Relaxed structures from a DFT study of Zn on Hf's site near the interface of amorphous HfO2 on amorphous In3GaZn2O8

They can include metastable forms and reference structures, such as a clean host or a free molecule. Learned potentials proposed many of the starting structures, and made any amorphous part.

A periodic cell (Ga20Hf79In60O320Zn41), relaxed in HSE06:
520
Lattice="11 11 0 -11 11 0 0 0 26.6804" pbc="T T T"
O -5.811 14.442 0.058
In 1.664 9.289 0.182
O 4.346 5.928 0.308
In -9.298 9.343 0.286
O 4.313 16.761 0.336
O -8.286 11.318 0.405
O -6.846 11.209 0.541
O 5.004 11.105 0.558
Ga 0.766 4.11 0.725
O -7.503 8.344 0.71
O 3.425 8.371 0.693
Ga 0.838 15.047 0.723
O -0.651 5.402 0.784
O -0.487 16.377 0.917
In -1.324 12.762 0.956
In -1.479 2.01 1.075
O 0.265 7.792 1.115
Zn 5.054 12.953 1.113
O 0.479 18.774 1.096
O -4.364 9.965 1.225
Zn -6.213 12.941 1.16
O -3.986 5.363 1.406
Zn 6.935 7.482 1.429
O 7.481 9.708 1.449
O -3.94 16.412 1.401
Zn -4.205 7.433 1.524
O -2.095 18.393 1.562
In -1.239 9.356 1.782
In -1.372 20.425 1.812
O 1.881 5.151 1.895
In 4.816 9.581 1.944
O 0.749 10.233 1.866
In 1.955 11.966 1.89
O 0.578 13.55 1.887
O 0.509 2.715 1.976
O 1.926 16.031 1.958
O 0.671 21.197 1.998
In 3.642 6.628 2.083
In -6.278 9.593 2.07
Zn -5.225 15.165 2.058
In 3.633 17.533 2.088
O -2.363 7.594 2.19
Zn -3.863 11.498 2.224
Zn 7.212 11.414 2.338
In -9.29 12.005 2.345
In -2.155 5.351 2.352
Ga 0.725 6.522 2.421
O -1.878 11.258 2.42
O -4.664 13.307 2.448
Zn 5.938 15.175 2.446
In -2.117 16.261 2.353
Ga 0.716 17.426 2.378
O 9.243 11.47 2.501
O 3.569 13.195 2.457
O 6.471 13.32 2.479
O -7.569 13.207 2.603
O 5.37 7.706 2.732
O -1.915 3.29 2.797
O -5.718 7.662 2.823
O -1.863 14.172 2.776
O 3.114 10.467 2.956
O -7.954 10.419 3.148
O 2.094 7.439 3.242
Zn 3.006 3.949 3.299
O 4.611 5.098 3.317
Zn 3.002 14.851 3.292
O 2.095 18.305 3.283
O 4.594 16.049 3.452
O -0.5 5.898 3.617
O 5.762 10.74 3.554
O -5.29 10.794 3.626
O -0.526 16.972 3.645
In 1.542 9.331 3.739
In 1.482 20.166 3.768
O -0.659 9.151 3.928
Zn 4.212 11.891 3.872
Zn -3.386 13.488 3.927
O -0.791 20.12 3.93
In -0.043 3.549 4.022
Zn -6.814 11.92 3.961
Zn 7.714 13.47 4.005
In -0.039 14.351 4.014
O -3.108 16.646 4.246
O 0.632 1.356 4.312
O -3.141 5.645 4.266
O 0.596 12.286 4.313
In -1.904 7.48 4.517
In -1.132 11.141 4.511
In 9.911 11.156 4.541
In 5.753 6.567 4.611
In -5.316 6.602 4.705
In -1.804 18.392 4.669
O 1.826 4.1 4.771
O 7.237 8.11 4.84
O 1.809 14.995 4.766
O -3.04 11.73 4.924
O -3.844 8.123 4.959
O 7.974 11.7 4.954
In 6.601 9.941 5.332
In -4.45 9.983 5.358
O 3.419 12.323 5.52
O 3.802 6.927 5.646
O -7.585 12.378 5.61
O -1.237 3.696 5.667
O -3.979 14.121 5.681
O 7.035 14.111 5.711
O -1.224 14.705 5.655
O 3.767 17.907 5.72
O -9.218 9.245 5.808
O 1.828 9.329 5.785
Ga -2.953 4.686 5.876
Ga -2.936 15.668 5.859
In 2.553 16.251 6.241
In 2.585 5.308 6.268
O 4.712 9.725 6.325
In -9.519 12.143 6.294
In 1.475 12.085 6.258
O -4.715 16.538 6.336
O -4.736 5.514 6.37
O -6.327 9.726 6.389
O -1.17 7.877 6.454
Ga 3.333 8.476 6.526
O -0.415 11.017 6.522
O 10.627 11.042 6.531
Ga -7.695 8.466 6.577
O -1.155 18.906 6.56
Zn 0.22 9.14 6.926
Ga 4.214 11.412 6.924
In -3.4 12.456 6.938
Zn -5.524 14.603 6.886
Zn 5.468 14.603 6.895
Ga -6.795 11.418 6.993
In 7.584 12.433 6.973
Zn 0.244 20.157 7.003
O -3.584 10.395 7.208
O 7.417 10.364 7.209
O -5.458 12.581 7.417
O 5.528 12.575 7.405
O 3.816 4.282 7.515
O -2.246 5.291 7.495
O 0.985 5.517 7.505
O 3.787 15.25 7.515
O -2.232 16.292 7.478
O 0.979 16.506 7.506
In -0.46 3.979 7.683
In -0.454 14.957 7.673
O 0.81 2.259 7.947
Ga -1.889 7.045 7.889
O 2.698 11.279 7.924
O 0.817 13.23 7.917
O -8.33 11.281 7.964
Ga -1.881 18.021 7.955
O -1.947 2.303 8.076
O -1.947 13.311 8.072
Zn -4.65 6.051 8.187
Zn -4.664 17.054 8.162
O 2.826 8.087 8.256
O 2.806 19.092 8.311
In -0.734 11.561 8.561
In 10.265 11.576 8.584
O 7.511 7.548 8.746
O -3.488 7.564 8.721
O 0.436 9.735 8.826
O -4.684 15.084 8.811
O 6.302 15.075 8.82
O 0.429 20.758 8.878
Zn 1.447 6.726 8.993
Zn 1.448 17.71 9.001
In 7.002 9.65 9.091
In -3.998 9.657 9.078
O -0.638 7.021 9.255
O -0.616 18.013 9.299
Zn -5.581 12.335 9.439
Zn 5.4 12.314 9.424
Zn -8.897 12.92 9.383
Zn 2.112 12.913 9.351
In 2.571 9.765 9.518
In 4.294 4.457 9.562
In -8.435 9.771 9.562
O -6.002 10.403 9.577
O 4.997 10.382 9.575
In 4.281 15.459 9.557
In -3.003 3.363 9.75
O -1.993 10.041 9.729
O 9.001 10.038 9.749
O -3.721 12.276 9.741
O 7.269 12.259 9.72
O -0.982 4.225 9.795
O -5.743 6.407 9.844
O 5.256 6.409 9.833
In -2.994 14.364 9.753
O -0.976 15.229 9.799
O -7.037 13.447 9.897
O 3.962 13.447 9.889
O 2.646 5.649 10.247
Ga -0.533 8.789 10.236
O 2.643 16.656 10.268
Ga -0.534 19.793 10.277
O -0.6 1.188 10.534
O -0.589 12.189 10.51
O 1.287 8.025 10.687
O 2.297 11.429 10.737
O 1.29 19.038 10.729
Ga -1.218 5.901 10.757
O -8.707 11.435 10.773
Ga -1.212 16.895 10.788
In 6.99 7.042 10.983
In -4.007 7.051 10.989
In 3.77 7.169 11.132
O -4.385 9.06 11.143
In 3.775 18.175 11.139
O 1.631 2.951 11.193
O -3.007 5.262 11.156
O 6.614 9.054 11.159
In -2.49 11.58 11.245
O 1.641 13.955 11.189
O -3.002 16.259 11.168
O -1.855 7.654 11.315
In 8.486 11.582 11.252
O -1.856 18.654 11.339
O 3.537 9.131 11.534
Ga -5.856 10.121 11.536
Ga 5.134 10.114 11.539
In -0.408 3.024 11.585
O -7.448 9.136 11.552
In -0.396 14.019 11.575
O -2.502 2.7 11.764
Zn 0.74 11.373 11.836
O -2.487 13.701 11.776
Zn -10.273 11.374 11.86
In -7.454 12.908 11.934
In 3.553 12.905 11.919
O 4.035 4.056 12.108
In 2.02 4.777 12.096
O -0.214 9.679 12.071
O 4.039 15.061 12.106
In 2.028 15.771 12.117
O -0.222 20.681 12.106
O -0.139 5.23 12.151
O -5.59 11.874 12.224
O 5.411 11.865 12.218
O -0.128 16.23 12.172
O 5.399 6.738 12.545
O -5.598 6.746 12.56
In 1.319 8.32 12.764
In 1.312 19.322 12.799
Zn -2.954 4.214 12.895
Zn -2.96 15.202 12.909
O -2.965 10.678 13
O 8.043 10.691 13.024
O 2.591 6.587 13.145
In -1.885 8.79 13.072
In -1.895 19.791 13.095
O -0.179 1.514 13.168
O -0.164 12.512 13.152
O 2.6 17.595 13.181
Ga 4.96 5.088 13.273
Ga 4.986 16.082 13.264
O -8.374 12 13.587
O 2.629 12.01 13.569
O -5.799 9.847 13.67
O 5.193 9.84 13.661
O -0.304 7.492 13.843
O -4.611 15.106 13.808
O 6.394 15.069 13.786
O 1.23 3.932 13.941
O -0.308 18.49 13.868
Zn -5.129 8.045 14.015
Zn 5.864 8.037 13.976
O 1.236 14.935 13.962
O -3.27 7.733 14.088
O 7.724 7.742 14.118
Hf -4.637 11.403 14.196
Hf 6.369 11.382 14.218
Zn 3.371 10.366 14.336
O -1.797 4.589 14.399
Hf -0.029 5.584 14.354
Zn -7.614 10.36 14.353
O -1.802 15.6 14.413
Hf -0.025 16.58 14.37
O 2.241 8.765 14.629
Hf 1.196 2.042 14.681
Zn -1.187 11.723 14.687
Zn 9.795 11.743 14.713
Hf 1.203 13.025 14.686
O 2.229 19.766 14.676
O 4.315 5.296 15.01
O 4.342 16.291 15.006
O -5.777 12.929 15.089
O 5.231 12.903 15.092
Hf 3.132 7.008 15.34
Hf 3.166 17.978 15.322
O -10.479 10.973 15.404
O 0.516 10.957 15.384
O -2.904 11.431 15.352
O 8.097 11.399 15.409
Zn -2.701 6.723 15.562
Zn -2.714 17.715 15.586
O -0.552 2.441 15.667
O -6.11 7.995 15.704
O 4.908 7.961 15.681
O -0.555 13.432 15.66
O 1.49 5.908 15.789
Hf -5.177 14.906 15.776
Hf 5.853 14.864 15.762
O 1.494 16.941 15.815
O -0.986 5.949 16.237
O 5.863 10.727 16.17
O -5.119 10.762 16.184
O -8.511 13.354 16.221
O 2.474 13.382 16.23
O -7.83 10.679 16.328
O 3.125 10.711 16.296
O -3.5 13.804 16.35
O -0.989 16.941 16.252
Hf -1.74 3.875 16.422
O -3.989 5.404 16.367
O 7.511 13.775 16.378
Hf -1.74 14.857 16.421
O -4.047 16.446 16.407
Hf -9.621 9.733 16.654
Hf 1.369 9.74 16.69
Hf -6.636 12.218 16.827
Hf 4.365 12.188 16.841
O -3.361 7.921 17.063
O 7.678 7.927 17.084
O 2.485 7.819 17.235
Hf 5.846 8.909 17.201
O -0.184 8.274 17.328
Hf -5.167 8.962 17.272
Hf -3.181 11.91 17.27
Hf 7.837 11.899 17.336
O 4.701 14.369 17.334
O 2.534 18.811 17.286
O -6.341 14.405 17.358
O -0.172 19.273 17.373
O 0.171 4.122 17.57
Hf 0.671 6.404 17.619
O 0.151 15.105 17.584
Hf 0.624 17.377 17.638
O -1.497 10.676 17.654
O 9.547 10.666 17.674
Hf 2.043 3.296 17.903
Hf 2.018 14.289 17.917
O -2.332 4.633 18.218
O -2.343 15.647 18.208
O -1.732 2.048 18.268
Hf -3.899 6.004 18.332
Hf -1.924 8.788 18.302
O 5.968 12.244 18.31
O -5.013 12.301 18.279
O -1.764 13.064 18.255
O -5.684 7.323 18.396
O 5.346 7.359 18.44
Hf -3.898 17.001 18.378
Hf -1.918 19.805 18.367
O 4.539 9.868 18.525
O -3.74 10.044 18.492
O 7.27 10.026 18.52
O -9.598 10.613 18.483
O 1.284 10.67 18.481
O 2.225 5.17 18.688
O -6.411 9.797 18.706
O -7.609 12.852 18.678
O 3.373 12.868 18.664
O 2.195 16.181 18.684
O 0.9 2.128 19.063
O 0.885 13.109 19.119
Hf -0.414 0.526 19.23
Hf -7.48 8.045 19.178
Hf -0.569 11.539 19.286
O 6.033 15.774 19.331
Hf -0.897 3.648 19.406
Hf 3.677 8.136 19.428
Hf -5.772 13.96 19.448
Hf 5.264 13.971 19.425
Hf -0.933 14.674 19.428
O -4.927 15.73 19.384
O -0.271 5.883 19.485
O -2.626 7.162 19.47
O -0.309 16.853 19.506
O -2.624 18.174 19.507
O 1.472 18.698 19.715
O 1.58 7.711 19.764
O -0.861 9.373 19.907
Hf 5.924 10.701 20.026
O -0.921 20.482 20.015
Hf -4.704 10.997 20.146
Hf -8.307 11.543 20.1
Hf 2.485 11.66 20.065
O -4.16 13.245 20.501
O 6.837 13.389 20.506
Hf 1.586 5.771 20.602
Hf 1.55 16.764 20.625
O 3.664 17.594 20.594
O -1.073 1.869 20.709
O -2.21 4.451 20.741
O 3.698 6.527 20.662
O -8.003 9.549 20.727
O 4.52 12.014 20.7
O -6.383 12.074 20.715
O -1.148 13.005 20.71
O -2.284 15.482 20.74
O 2.727 9.722 20.761
O 5.082 9.025 20.901
O 0.552 3.99 20.977
O -2.924 10.866 20.978
O -10.173 11.108 20.974
O 0.615 11.174 21.005
O 0.527 14.997 21.014
Hf -1.667 6.321 21.12
O 4.293 14.666 21.098
Hf -1.661 17.324 21.147
Hf 0.7 9.06 21.192
O -6.609 14.687 21.198
Hf 0.821 20.03 21.206
O 7.342 10.611 21.391
O -5.074 9.601 21.621
O -8.614 12.933 21.628
O 2.31 12.894 21.703
O 0.147 6.951 21.872
O 0.158 17.966 21.874
Hf 0.431 2.143 22.016
O -2.941 7.581 22.048
Hf -3.506 14.41 21.964
Hf 7.495 14.472 21.972
Hf 0.337 13.148 22.065
O -2.914 18.616 22.085
Hf 4.407 16.482 22.169
O -4.578 5.17 22.325
Hf 4.452 5.476 22.259
O -4.525 16.173 22.421
O 2.31 5.605 22.516
Hf -2.988 9.547 22.455
O 2.301 16.629 22.497
Hf 3.916 9.174 22.591
Hf 8.292 9.527 22.649
Hf 4.172 13.142 22.621
Hf -6.901 9.175 22.654
O -0.875 9.364 22.73
Hf -6.843 13.132 22.713
O 1.975 8.573 22.841
O 2.063 19.541 22.809
O -0.681 20.371 22.779
O -6.922 11.1 23.005
O -2.161 5.347 23.076
O 4.299 11.048 23.12
O -2.058 16.403 23.08
O -6.046 7.297 23.163
O -4.79 13.292 23.236
O -2.119 2.626 23.287
O 4.803 7.415 23.268
O 6.214 13.347 23.258
O -2.114 13.633 23.268
O 0.509 0.764 23.637
O 4.047 15.025 23.584
Hf -3.816 6.602 23.738
O 0.546 11.654 23.683
O -6.906 15.06 23.71
O 0.441 3.291 23.761
Hf 1.393 6.851 23.751
O 0.434 14.231 23.8
Hf -3.663 17.591 23.784
Hf 1.403 17.871 23.809
O -3.805 8.648 24.168
O -2.487 10.876 24.154
O 8.698 10.911 24.248
O 7.372 8.649 24.258
Hf -1.29 4.191 24.502
O 3.198 12.801 24.514
Hf -1.259 15.205 24.542
Hf -0.59 10.238 24.57
O -7.829 12.829 24.619
Hf -0.383 21.222 24.643
Hf -3.468 12.678 24.718
Hf 7.574 12.717 24.669
O -0.035 5.891 24.83
O -7.083 9.156 24.762
O 3.733 9.262 24.843
O -0.012 16.889 24.915
O -5.275 5.729 24.965
O 5.793 5.879 24.99
O 2.835 6.346 25.029
Zn -6.82 11.116 25.033
O 6.2 11.198 24.989
O 2.879 17.281 24.986
Hf 1.244 1.953 25.161
O 0.512 8.492 25.202
O -4.895 11.267 25.159
Hf 1.17 12.86 25.24
O 0.654 19.457 25.218
Hf 4.173 11.16 25.268
O -2.589 6.316 25.439
O -2.989 14.536 25.447
O -2.933 3.515 25.522
O -2.538 17.262 25.485
Hf 3.822 4.447 25.647
Hf -6.482 7.412 25.607
Hf 4.525 7.474 25.563
Hf 3.868 15.35 25.554
Hf -3.766 9.799 25.949
Hf 7.407 9.901 26.045
O -10.518 11.282 26.131
O -0.142 11.492 26.138
O -0.404 2.985 26.192
O 2.108 3.624 26.244
Hf -0.93 7.079 26.194
O -0.399 14.086 26.186
O 2.173 14.492 26.248
O -1.595 20.182 26.208
Zn -4.237 4.72 26.283
O -1.78 9.108 26.308
Zn -4.12 15.841 26.257
O 5.283 14.183 26.358
Hf -0.894 18.12 26.354
O -4.782 8.052 26.456
O 6.06 8.392 26.54
O 2.387 11.334 26.483
O -2.943 11.978 26.598
O 8.114 11.961 26.593
